Computed values

| Compound | Symmetry | Functional | Result |
|---|---|---|---|
| InS6Ta3 | P63/mcm | r2SCAN meta-GGA | formation energy -1.15 eV/atom |
| MgPt6Zn8 | R-3 | r2SCAN meta-GGA | absorption of a small sphere in water (400 to 700 nm) 21 μm²/μm³; absorption of a small sphere in water (700 to 1350 nm) 3.4 μm²/μm³ |
| Ge6Np4Ru7 | Im-3m | r2SCAN meta-GGA | site moments (Np) 3.11 μB |
| Ag2Ba2Mg3 | C2/m | r2SCAN meta-GGA | mean Bader charge (Ba) 1.08 e; mean Bader charge (Mg) 0.45 e; mean Bader charge (Ag) -1.75 e |
| CaZrO3 | P4/mbm | r²SCAN shifted to the HSE06 gap | onset of direct absorption at 1 per μm 5.41 eV; theoretical onset above band gap 0.54 eV; onset of direct absorption at 10 per μm 5.81 eV; direct absorption at 589 nm 0.00 per μm; efficiency of an ideal solar cell 0.5 μm thick by direct absorption 0.0 % |
| CdCs2SnTe4 | I-42m | r²SCAN+rVV10 | nearest neighbours (Sn–Te) 2.78 Å; nearest neighbours (Cd–Te) 2.89 Å; nearest neighbours (Cs–Cs) 3.75 Å |
| BrO2STl | Pmmn | r²SCAN+rVV10 shifted to the HSE06 gap | refractive index at 589 nm (along a) 2.93; refractive index at 589 nm (along b) 2.17; refractive index at 589 nm (along c) 2.06 |
| Ag4CaF7 | P-1 | r2SCAN meta-GGA | largest spin moment within a sphere 0.30 μB |
| Ba3O9PaPd2 | P-3m1 | HSE06 hybrid DFT | theoretical band gap 0.00 eV |
| BaCu2SnSe4 | Ama2 | r²SCAN+rVV10 | electron mass (along c) 0.14 m_e; electron mass (along a) 0.23 m_e; electron mass (along b) 0.33 m_e |
| Fr2VOF4·H2O | C2/c | r²SCAN+U | volume 16.6 Å³/atom |
| Al2CaNi4Y2 | C2/m | r2SCAN meta-GGA | states at the Fermi level 0.60 per eV per atom |